DFT results

When intermetallic SrMgZnAl in No. 216 (at 1.5 GPa) is calculated with LDA+U, the volume is 21 Å³/atom.

When NbW2C2N in No. 38 is calculated with SOGGA, the volume is 10 Å³/atom.

When In2NP in No. 156 is calculated with BEEF-vdW, the volume is 21 Å³/atom.

We ran r2SCAN on Ga5Al2NAs6 in No. 160 and found that its volume is 21 Å³/atom.

When Cd2HgSeTe2 in No. 8 is calculated with HSE06, the volume is 33 Å³/atom.

When SnBi2Se2Te2 in R3m is calculated with GFN1-xTB (tight binding), the volume is 27 Å³/atom.

When intermetallic HfZrV10 in No. 12 (+0.8% biaxial strain in the (001) plane) is calculated with HSE06, the volume is 15 Å³/atom.

We ran r2SCAN on intermetallic Ti8FeRuPd2 in No. 139 and found that its volume is 15 Å³/atom.

We ran LDA on ZrS3 (zirconium sulfide) in No. 11 (+3% uniaxial strain along [010]) and found that its volume is 20 Å³/atom.

When Cs2VMnF6 in Fm-3m is calculated with PBEsol+U, the volume is 16 Å³/atom.

We ran BEEF-vdW on Cs2PbCl2At2 in I4/mmm (+2% uniaxial strain along [110]) and found that its volume is 50 Å³/atom.

We ran r2SCAN+D3(BJ) on Cd3HgZn2Se6 (cadmium mercury zinc selenide) in No. 156 and found that its volume is 26 Å³/atom.

When PtNiCuAl3 in P3m1 (+2.4% uniaxial strain along [1-100]) is calculated with r2SCAN+rVV10, the volume is 13 Å³/atom.

We ran PBEsol on intermetallic Ba6NaCd2In3 in No. 71 (-1% biaxial strain in the (010) plane) and found that its volume is 37 Å³/atom.

We ran HSE06 on SnGe4C in No. 119 (at 2 GPa) and found that its volume is 20 Å³/atom.

We ran MACE-MPA-0 (machine-learned potential) on Ca4Al3GaAs4O4 in No. 1 and found that its volume is 20 Å³/atom.